Calculated properties

YPaO$_{4}$ (I4$_{1}$/amd, tetragonal), (110) face, t$_{film}$ = 3.8 Å / r2SCAN / average distance from each atom to its closest neighbor: 2.148 Å / film thickness t from the outermost nuclear positions: 1.986 Å / shortest interatomic distance: 2.142 Å